Task: estimate the WC result for Cu2CoTi (Pmmm, No. 47) (under uniaxial strain of +1.5% in the [100] direction, other dimensions fixed).
Answer: theoretical E_g 0.0 eV

Task: estimate the TPSS result for monoclinic NiP2 (C2/c) (remark: doubtful).
Answer: theoretical E_g 0.4 eV
Experiment gives it an optical gap of 0.73 eV (300 K, direct).

Task: estimate the PBE+D3(BJ) result for Cd2AsPTe6 (Cm, No. 8).
Answer: theoretical E_g 0.0 eV

Task: estimate the HSE06@PBE result for Al2PAs (P3m1) (+2% biaxial strain in the (0001) plane, other dimensions held).
Answer: theoretical E_g 2.1 eV

Task: estimate the GGA-PBEsol result for NiRuMnGe (F-43m, No. 216).
Answer: theoretical E_g 0.0 eV

Task: estimate the HSE result for Ba3SnTi2O9 (P4/mmm).
Answer: theoretical E_g 3.2 eV

Q: What does r²SCAN give for Sr2Nb2O7 (Cmc21) (-1% biaxial strain in the (100) plane)?
A: The theoretical E_g is 3.1 eV.
In the lab, unstrained Sr2Nb2O7 (layered perovskite, Cmc21) shows a band gap of 3.9 eV.

Task: estimate the GGA-PBEsol result for a two-dimensional crystal of Hf2N2IBr.
Answer: theoretical E_g 1.0 eV

Q: What does HSEsol give for AlBiO3 (R3, No. 146)?
A: The theoretical E_g is 3.5 eV.

Task: estimate the HSE06@PBE result for tetragonal germanium(IV) oxide (-2% biaxial strain parallel to (001)).
Answer: theoretical E_g 3.2 eV
In experiments on unstrained GeO2 (rutile, P42/mnm), the band gap is 4.68 eV.

Q: What does GGA-PBE give for Cr4NiMgO8 (F-43m, No. 216) (+3.6% (111) biaxial strain, out-of-plane dimension fixed)?
A: The theoretical E_g is 0.0 eV.

Q: What does GW (G0W0@PBE) give for B1 zinc monoxide (-2% biaxial strain parallel to (110))?
A: The theoretical E_g is 1.9 eV.
Measurements on ZnO (phase not stated) find a band gap of 3.4 eV (intrinsic, undoped).

Q: What does AM05 give for Na2K2OI2 (I4/mmm, No. 139)?
A: The theoretical E_g is 1.6 eV.

Task: estimate the GGA-PBE result for gallium monophosphide (F-43m, No. 216) (lattice fixed to that of GaAs).
Answer: theoretical E_g 0.6 eV
Measurements on unstrained GaP (zinc blende, F-43m) find a band gap of 2.26 eV (indirect).

Q: What does GGA-PBEsol give for Mo2W2ZrHf (Imm2, No. 44) (+0.75% biaxial strain parallel to (001))?
A: The theoretical E_g is 0.0 eV.

Task: estimate the GFN1-xTB (tight binding) result for B5N3As2 (R3m, No. 160).
Answer: theoretical E_g 0.0 eV